Simulation summary

1. LiNb2O4 in Pnnm, neutral missing niobium atom, 28-atom host supercell, chemical potentials taken from the elemental phases: DFT-LDA (remark: doubtful: it includes the strain energy of another functional's geometry) formation energy E_f 4.71 eV
2. W2SSe3 in Pmm2, neutral missing sulfur atom, 24-atom host supercell, chemical potentials taken from the elemental phases: HSE06+D3(BJ) (remark: doubtful: it includes the strain energy of another functional's geometry) formation energy E_f 4.26 eV
3. Sc5Pd4Ge6 in C2/m, neutral neon at an interstitial site, 30-atom host supercell, chemical potentials taken from the elemental phases: r2SCAN meta-GGA formation energy E_f 2.81 eV
4. HgZn3Te4 in Pmm2, neutral fluorine at an interstitial site, 32-atom host supercell, chemical potentials taken from the elemental phases: DFT (PBEsol) formation energy E_f -1.90 eV
5. Ca2ScAg3 in P4/mmm, neutral missing calcium atom, 24-atom host supercell, chemical potentials taken from the elemental phases: DFT (PBEsol) formation energy E_f 1.85 eV
6. HfZr4TiN6 in P3m1, neutral missing zirconium atom (site 2 of 4), 36-atom host supercell, chemical potentials taken from the elemental phases: r²SCAN+SOC formation energy E_f 2.87 eV
7. quadruple perovskite BiMn7O12 in Cm, neutral missing manganese atom (site 3 of 5), 40-atom host supercell, chemical potentials taken from the elemental phases: r2SCAN meta-GGA formation energy E_f 4.20 eV
8. ZnV2O6 in Amm2, neutral Zn-on-V antisite (7-fold site), 36-atom cell, from the pure elements: r²SCAN+D3(BJ)-ATM formation energy E_f 9.59 eV
9. SrCaPd4In2 in P-6m2, neutral missing indium atom, 32-atom host supercell, chemical potentials taken from the elemental phases: HSE06 hybrid DFT (remark: doubtful: it includes the strain energy of another functional's geometry) formation energy E_f 2.26 eV
10. Ag8Ga in I4/mmm, neutral gallium-on-silver antisite (next to 10 Ag and 2 Ga), 27-atom cell, Ga-rich growth conditions: PET-MAD-S 1.6 (machine-learned potential) formation energy E_f 0.14 eV
11. MgLaCuZn in F-43m, neutral copper-on-magnesium antisite, 32-atom host supercell, chemical potentials taken from the elemental phases: DFT (PBEsol) formation energy E_f 1.06 eV
12. MgTl2SnS4 in I-42m, neutral missing tin atom, 32-atom host supercell, chemical potentials taken from the elemental phases: DFT-LDA (remark: doubtful: the cell's symmetry or starting geometry may have kept it from a lower structure) formation energy E_f 4.99 eV
13. HfTiSi4 in Pmma, neutral silicon-on-titanium antisite, 48-atom host supercell, chemical potentials taken from the elemental phases: optB88-vdW (remark: doubtful: it includes the strain energy of another functional's geometry) formation energy E_f 4.57 eV
14. Zr2TiS4Se2 in Cm, neutral missing sulfur atom (site 4 of 4), 36-atom host supercell, chemical potentials taken from the elemental phases: r²SCAN+D3(BJ) formation energy E_f 3.33 eV
15. TiTaSn4 in I4/mcm, neutral missing tantalum atom, 24-atom host supercell, chemical potentials taken from the elemental phases: MACE-MPA-0 (machine-learned potential) formation energy E_f 0.94 eV
16. HfTiGe2O8 in Imm2, neutral missing oxygen atom (site 1 of 4), 24-atom host supercell, chemical potentials taken from the elemental phases: DFT (PBEsol) formation energy E_f 4.46 eV
17. AgInSn in P2/m, neutral indium-on-tin antisite, 24-atom host supercell, chemical potentials taken from the elemental phases: PET-MAD-S 1.6 (machine-learned potential) formation energy E_f -0.20 eV
18. YPdAs in P31m, neutral missing palladium atom, 27-atom host supercell, chemical potentials taken from the elemental phases: HSE06 hybrid DFT (remark: doubtful: it includes the strain energy of another functional's geometry) formation energy E_f 1.51 eV
19. Au6AgIn2Sb in Cm, neutral missing indium atom (10-fold site), 30-atom host supercell, chemical potentials taken from the elemental phases: DFT (PBEsol) formation energy E_f 1.33 eV
20. Al6N3P2As in Pm, neutral nitrogen-on-phosphorus antisite (site 1 of 2), 24-atom host supercell, chemical potentials taken from the elemental phases: DFT-LDA (remark: doubtful: it includes the strain energy of another functional's geometry) formation energy E_f -0.97 eV
21. IrAl5 in I4/mcm, neutral krypton at an interstitial site, 24-atom cell, Ir-rich growth conditions: HSE06 hybrid DFT (remark: doubtful: it includes the strain energy of another functional's geometry) formation energy E_f 6.69 eV
22. NbPd14Al in P4/mmm, neutral missing palladium atom (site 4 of 5), 32-atom host supercell, chemical potentials taken from the elemental phases: DFT (PBEsol) formation energy E_f 1.47 eV
23. Hg2Zn4STe5 in Cm, neutral missing mercury atom (next to 1 S and 3 Te), 36-atom host supercell, chemical potentials taken from the elemental phases: r²SCAN+D3(BJ) (remark: doubtful: it includes the strain energy of another functional's geometry) formation energy E_f 1.86 eV
24. Ba5Al6 in P-6m2, neutral Ba interstitial, 33-atom cell, Al-rich: r²SCAN+D4 formation energy E_f 2.30 eV
25. zinc aluminum selenide in P-42m, neutral selenium interstitial, 56-atom host supercell, chemical potentials taken from the elemental phases: DFT (PBEsol) formation energy E_f 1.92 eV
26. WTiSi3C5 in P3m1, neutral missing carbon atom (next to 1 Si and 3 Ti), 40-atom host supercell, chemical potentials taken from the elemental phases: HSE06 hybrid DFT (remark: doubtful: it includes the strain energy of another functional's geometry) formation energy E_f 1.62 eV
27. Ba2TaS2Se2 in I4/mmm, neutral S-on-Se antisite, 35-atom cell, from the pure elements: r2SCAN meta-GGA formation energy E_f -0.17 eV
28. BaSrGa4O8 in Imm2, neutral missing gallium atom, 28-atom host supercell, chemical potentials taken from the elemental phases: r2SCAN meta-GGA formation energy E_f 9.86 eV
29. BaLaMn2S5 in P4/mmm, neutral La vacancy, 36-atom cell, from the pure elements: MS-PBEl (remark: not the ground state; doubtful: it includes the strain energy of another functional's geometry) formation energy E_f 7.57 eV
30. Ga4PAs3 in P3m1, neutral phosphorus-on-arsenic antisite (site 2 of 6), 48-atom host supercell, chemical potentials taken from the elemental phases: r2SCAN meta-GGA formation energy E_f -0.13 eV
31. MgMnVP2O8F2 in P-1, neutral missing oxygen atom (site 3 of 4), 30-atom host supercell, chemical potentials taken from the elemental phases: DFT (PBEsol) formation energy E_f 4.43 eV
32. KNa2 in P6_3/mmc, neutral sodium interstitial, 36-atom cell, K-rich growth conditions: DFT (PBEsol) formation energy E_f 0.60 eV